Crystal & Space group & Theory & Incompressibility [GPa] \\
\hline
RaO & P63/mmc & GAM & 56 \\
PdHgIn$_4$ & P4/mmm, #123 & DFT-LDA & 71 \\
Fe$_2$NiPdTe$_8$ & C2/m, #12 & MACE-MPA-0 (machine-learned potential) & 37 \\
V$_2$MoCrN$_4$ & P-6m2, #187 & HSE & 379 \\